DFT results

LDA predicts that Si-III (shear strain of +1.8% between the [001] and [110] directions) has an E(ε) − E(0) of 1.206 meV/atom and a shear stress component of 1.202 GPa.
r²SCAN+rVV10 gives SrBa2Br5Cl (Cm) an E_form of -2.74 eV per atom.
HSE06 predicts that AgNaSn2Cl6 (R3) has a theoretical E_g of 4.30 eV.
r²SCAN predicts that LaCuTe2 (Pmma) has an E_form of -1.04 eV per atom.
MACE-MPA-0+D3(BJ) (machine-learned potential) gives CaC2N2SeS (P-1) a Debye characteristic temperature from elastic data of 229.3 K.
SOGGA gives Ga4AlAsP4 (R3m) a m_h* (harmonic average over directions) of 0.214 m0.
PBEsol gives CaZrPd2 (P4/mmm) a volume per atom of 20.0 Å3/atom.
HSE06 predicts that MgZn3STe3 (Amm2) has a theoretical E_g (direct) of 1.408 eV.
PBEsol predicts that WC-type NbN (P-6m2) (remark: doubtful) has a basal-plane ρ_e-ph at 300 K of 27.70 micro-ohm cm, a phonon-limited resistivity along the c axis at 300 K of 38.75 micro-ohm cm, an e-ph coupling constant of 0.101 and an electronic mean free path at T = 300 K of 20.20 nm. Measurements on NbN (fcc, Fm-3m) find a resistivity of 78 μΩ cm. Measurements on NbN (phase not stated) find a resistivity of 78 μΩ cm and an electron–phonon coupling constant of 0.95 (femtosecond pump-probe reflectivity).
MACE-MPA-0+D3(BJ) (machine-learned potential) gives K3RbGe2As4 (Cm) (ε = +2% along [100], all other strain components zero) an E(ε) − E(0) of 1.828 meV/atom and an applied uniaxial stress (σ > 0 for tension) of 0.927 GPa.
CAM-B3LYP gives VIrGe (F-43m) a volume per atom of 16.2 Å3/atom.
BEEF-vdW gives ScZnGa5 (P4/mmm) an E_form of -0.19 eV per atom.